crystal; symmetry; case; method; remark; result
trigonal ZnAuLaAs2; P3m1; (11-20) face, t_film = 6.5 Å; GGA-PBEsol; -; ionization potential 3.99 eV
pyrite-type SnN2; -; (001) face, t_film = 7.6 Å; HSE12s; -; ionization potential 4.47 eV
Li3UO4; I4/mmm; (100) surface, 6.7 Å film; HSE06 hybrid DFT; doubtful: the result may owe much to the strain of another method's geometry; ionization potential 2.73 eV
orthorhombic AlGaNP; Pmc21; (110) face, t_film = 6.1 Å; GGA-PBEsol; -; ionization potential 5.69 eV
tetragonal CuPd2Sc; I4/mmm; (100) face, t_film = 8.0 Å; DFT-LDA; doubtful: it includes the strain energy of another functional's geometry; surface energy 2.11 J/m2
orthorhombic RuTaB; Pmma; Nb_{Ta} (11-fold site), on 1 of 12 sublattice sites; HISS; doubtful: the cells may differ in a second way, such as a distortion that only some of them made, so their differences needn't come from the stated change; density of states within about 0.4 eV of the Fermi energy 0.223 states/eV per atom
rhombohedral SnIn2SrO6; R-3; (11-20) face, t_film = 11.1 Å; DFT-LDA; -; ionization potential 6.86 eV
trigonal CrNb2Ta3C6; P3m1; Fe_{Cr}, on 1 of 4 sublattice sites; r2SCAN+rVV10; -; "density of states within about 0.4 eV of the Fermi energy 0.320 states/eV per atom; spin polarisation in the vicinity of the Fermi level -4.61 %; total spin magnetic moment of the cell 9.191 Bohr magnetons; highest spin magnetic moment among all atomic sites 2.659 Bohr magnetons"
tetragonal ZnMgSr2; P4/mmm; -; MACE-MPA-0 (machine-learned potential); -; K0 25 GPa
monoclinic NiTi4Zr3Si8; Pm; neutral Va_{Ti} (7-fold site), 32-atom host supercell, chemical potentials taken from the elemental phases; PET-MAD-S 1.6 (machine-learned potential); -; defect formation enthalpy ΔHf 3.31 eV
rhombohedral Hf4C3; R-3m; (11-20) face, t_film = 4.9 Å; r2SCAN meta-GGA; -; theoretical Eg 0.00 eV
SnGe4Se4Te; R3m; (11-20) surface, 8.0 Å film; HSE06 hybrid DFT; -; "average nearest-neighbor distance 2.608 Å; slab thickness d between the centres of the outermost atoms 6.385 Å; minimum atomic pair distance r_min 2.492 Å"